Simulation summary

r2SCAN+rVV10 gives RhKCs2I6 (space group No. 225) a VB1–VB2 splitting of 0.00 eV.
r2SCAN meta-GGA gives YAsS (space group No. 139) an energy width ΔE of the hyperbolic window of 1.90 eV and an absorptive part ε2 of the interband dielectric function averaged from 800 to 2500 nm of 5.3.
r2SCAN+rVV10 predicts that MnK2Te2 (space group No. 72) has an effective mass of holes in the c direction of 2.0 m_e, a hole effective mass along the a axis of 11 m_e and a m*h,b of 13 m_e.
r2SCAN meta-GGA gives Nb6PtGe (space group Pm-3) a mean Bader effective charge QB of Nb of 0.54 e, a mean Bader effective charge QB of Pt of -2.05 e and a mean Bader effective charge QB of Ge of -1.18 e.